{"formula": "Y₃Pd₃Zn₈", "sg": "#71", "xc": "r²SCAN", "C44 [GPa]": 28.1, "C55 [GPa]": 55.0, "C66 [GPa]": 52.8}
{"formula": "CaMg₂Rh₂", "sg": "#127", "xc": "r²SCAN", "Bader partial charge averaged over Ca sites [e]": 1.23, "Bader partial charge averaged over Mg sites [e]": 1.51, "Bader partial charge averaged over Rh sites [e]": -2.13}
{"formula": "La₃RhGa₃Si₂", "sg": "#189", "xc": "r²SCAN", "Vzz at the La nucleus [×10²¹ V/m²]": -4.68, "asymmetry parameter of the electric field gradient at La": 0.82, "absolute value of the nuclear quadrupole coupling constant of lanthanum [MHz]": 23.3, "highest zero-field quadrupole resonance frequency of the La nuclei [MHz]": 4.63, "Vzz at the Rh nucleus [×10²¹ V/m²]": 2.64, "asymmetry parameter of the electric field gradient at Rh": 0.00}
{"formula": "SrZn₂InSn", "sg": "#107", "xc": "r²SCAN", "Bader partial charge averaged over Sr sites [e]": 1.39, "Bader partial charge averaged over Zn sites [e]": -0.09, "Bader partial charge averaged over In sites [e]": -0.43, "Bader partial charge averaged over Sn sites [e]": -0.77}